Simulation summary

oxygen on a monolayer of Al on W(110) at -3.2% strain by HSE06 (VASP, free layers: 2, k points: 12, layers: 4, spin orbit: False) => adsorption energy E_ads of the O added between 1/2 and 1 ML -4.63 eV
chemisorbed oxygen on Pd/Pt(111) capped with one monolayer of Pt (+3% strain) by the mean of r²SCAN and BEEF-vdW => adsorption energy E_ads of the O added between 1/2 and 1 ML 0.18 eV, surface–subsurface layer swap energy with adsorbed O -0.018 eV per atom
oxygen on a monolayer of Al on Mo(110) at -2.8% strain by HSE06 (VASP, free layers: 2, k points: 12, layers: 4) => adsorption energy E_ads of the O added between 1/2 and 1 ML -4.74 eV
monolayer Cu/Ir(111) surface with adsorbed oxygen by HSE06 (our DFT code, free layers: 2, k points: 12, layers: 4, smearing ev: 0.08, spin orbit: False) => adsorption energy E_ads of the O added between 1/2 and 1 ML 1.00 eV
chemisorbed O on 1 ML Al/Au(111) strained by +2% by the mean of r²SCAN and BEEF-vdW => adsorption energy E_ads of the O added between 1/2 and 1 ML -5.83 eV, surface–subsurface layer swap energy with adsorbed O 1.8 eV per atom
O/Pt(111) at +3% strain by BEEF-vdW (Quantum ESPRESSO, free layers: 2, k points: 12, layers: 4) => adsorption energy E_ads of the O added between 1/2 and 1 ML 0.12 eV
chemisorbed O on 1 ML Ru/Rh(111) strained by +0.7% by HSE06 (VASP, free layers: 2, layers: 4) => adsorption energy E_ads of the O added between 1/2 and 1 ML -1.93 eV
chemisorbed O on 1 ML Tc/Ru(0001) strained by +2% by r²SCAN (our DFT code) => adsorption energy E_ads of the O added between 1/2 and 1 ML -3.06 eV
chemisorbed oxygen on Ir/Re(0001) capped with one monolayer of Re (+6% strain) by HSE06 (our DFT code, free layers: 4, k points: 12, layers: 7) => adsorption energy E_ads of the O added between 1/2 and 1 ML -3.39 eV
monolayer Ta/Mo(110) surface with adsorbed oxygen by the mean of r²SCAN and BEEF-vdW => adsorption energy E_ads of the O added between 1/2 and 1 ML -3.61 eV, surface–subsurface layer swap energy with adsorbed O 0.25 eV per atom
O/Al(111) at -4.8% strain by r²SCAN (our DFT code, four layers) => adsorption energy E_ads of the O added between 1/2 and 1 ML -4.79 eV
oxygen on a monolayer of Cu on Rh on Ru(0001) at +3% strain by RPA (VASP) => adsorption energy E_ads of the O added between 1/2 and 1 ML 0.32 eV